First-principles data

Q: What does HSE06+SOC give for hole transport in Sb$_4$O$_5$Cl$_2$ [P2$_1$/c, No. 14]?
A: The maximum PF/τ at 600 K with a Seebeck coefficient of at least 100 μV/K in magnitude is 11 ×10¹⁰ W/(m K² s).

Q: What does DFT-HSE06 give for N on Sb's site in half-Heusler NbRuSb [F-43m] (remark: further charges may be stable)?
A: The double donor level (+/2+) above E$_v$ is 0.08 eV, the double donor level (+/2+) below E$_c$ is 0.94 eV, the donor level (0/+) above E$_v$ is 0.09 eV, the donor level (0/+) below E$_c$ is 0.93 eV, the acceptor level (-/0) above E$_v$ is 0.56 eV and the acceptor level (-/0) below E$_c$ is 0.46 eV.

Q: What does PBE0 give for TaPt$_3$ [P2$_1$/m, No. 11]?
A: The formation enthalpy is -0.9 eV per atom.

Task: estimate the DFT-r2SCAN result for Na$_2$Au$_3$TlAs$_2$ [R-3m, No. 166].
Answer: V$_{zz}$ at the Au nucleus -35.1 ×10²¹ V/m², asymmetry parameter of the electric field gradient at Au 0.19, Au NQCC (absolute value) 465 MHz, highest-frequency Au NQR line 234 MHz and V$_{zz}$ at the Tl nucleus 0.50 ×10²¹ V/m²

Task: estimate the r2SCAN+rVV10 result for BaRuB [P4/nmm, No. 129].
Answer: formation enthalpy -0.3 eV per atom

Q: What does r2SCAN+U shifted to the HSE06 gap give for CeScCl$_5$ [P2$_1$/m, No. 11]?
A: The linear absorption coefficient (direct transitions, 589 nm) is 12 per μm.

Task: estimate the r2SCAN+rVV10 shifted to the HSE06 gap result for Ba$_2$Te$_3$ [P-1, No. 2].
Answer: RI at 589 nm 4.04

Task: estimate the r2SCAN+SOC result for GeNb$_2$O$_6$ [Cc, No. 9].
Answer: Seebeck coefficient along the maximum-conductivity direction at zero doping and T = 900 K 419 μV/K, thermoelectric power of the undoped crystal along its second-best conducting axis at 900 K -719 μV/K and thermoelectric power of the undoped crystal along its least conducting principal axis at 900 K 448 μV/K

Task: estimate the DFT-r2SCAN result for Cu$_2$CdSnSe$_2$S$_2$ [C2, No. 5].
Answer: Cu root mean square displacement (1D RMSD) at 0 K 0.056 angstrom, Cd root mean square displacement (1D RMSD) at 0 K 0.046 angstrom, Sn root mean square displacement (1D RMSD) at 0 K 0.039 angstrom, Se root mean square displacement (1D RMSD) at 0 K 0.044 angstrom and S root mean square displacement (1D RMSD) at 0 K 0.052 angstrom

Q: What does r2SCAN with HSE06 band edges give for Nb on Hf's site in HfSnSi2O7 [C2] (in the growth that favours it most)?
A: The defect formation energy E^f for a mid-gap Fermi level is 0.54 eV.

Q: What does r2SCAN+rVV10 give for La4SbAs2 [Cmcm]?
A: The calculated VBM–CBM gap is 0.0 eV.

Task: estimate the r2SCAN+rVV10 with HSE06 band edges result for bcc Ta(100)/cubic PbS(100) (remark: this method failed a lab check: a barrier's change between two metals on one substrate).
Answer: n-type barrier height -0.01 eV